DFT results

ωB97M-V//ωB97X-D3(BJ) gives the unimolecular decomposition CF2Cl⁻ → Cl⁻ + CF2 in vacuum (remark: not checked against measurements) a fragmentation energy at 0 K of 0.51 eV. ωB97M-V//ωB97X-D3(BJ) predicts that the gas-phase dissociation AlCl3(NMe3)⁺ (in loosely held pieces) → AlCl3⁺ + NMe3 (remark: not checked against measurements) has a fragmentation energy at 0 K of 3.96 eV. ωB97M-V//ωB97X-D3(BJ) predicts that the gas-phase dissociation TiCpCl⁻ → TiCp + Cl⁻ (remark: not checked against measurements; a ground state's spin is unsure) has a fragmentation energy at 0 K of 2.43 eV. ωB97M-V//ωB97X-D3(BJ) predicts that gas-phase elimination of atomic oxygen from ZrOBr⁺ yielding ZrBr⁺ (remark: not checked against measurements) has a fragmentation energy at 0 K of 7.17 eV. ωB97M-V//ωB97X-D3(BJ) gives gas-phase elimination of atomic hydrogen from Si3H8⁺ yielding SiH(SiH3)2⁺ (remark: not checked against measurements) a fragmentation energy at 0 K of 1.82 eV. ωB97M-V//ωB97X-D3(BJ) gives GeOI⁺(g) dissociating from its rearranged geometry to GeO⁺(g) and I(g) (remark: not checked against measurements; unsure, as CCSD(T) disagrees) a fragmentation energy at 0 K of 2.89 eV. ωB97M-V//ωB97X-D3(BJ) predicts that the gas-phase dissociation Mo(CO)3(PF3)⁻ → Mo(CO)2(PF3)⁻ + CO (remark: not checked against measurements) has a fragmentation energy at 0 K of 1.91 eV. ωB97M-V//ωB97X-D3(BJ) predicts that the gas-phase dissociation Ti(NEtMe)3⁻ → Ti(NEtMe)2 + NEtMe⁻ (remark: not checked against measurements) has a fragmentation energy at 0 K of 3.13 eV. ωB97M-V//ωB97X-D3(BJ) gives the gas-phase dissociation HfF4(SMe2)⁺ (in loosely held pieces) → HfF3(SMe2)⁺ + F (remark: not checked against measurements) a fragmentation energy at 0 K of 3.61 eV. ωB97M-V//ωB97X-D3(BJ) predicts that gas-phase elimination of atomic iodine from SiFI2⁺ yielding SiFI⁺ (remark: not checked against measurements) has a fragmentation energy at 0 K of 3.15 eV. ωB97M-V//ωB97X-D3(BJ) gives GaCl3(NH3)⁺ → Cl⁺ + GaCl2(NH3) in the gas phase (remark: not checked against measurements) a fragmentation energy at 0 K of 7.21 eV. ωB97M-V//ωB97X-D3(BJ) gives the gas-phase dissociation BCl2(OPh)⁺ → BCl(OPh)⁺ + Cl (remark: not checked against measurements) a fragmentation energy at 0 K of 2.87 eV.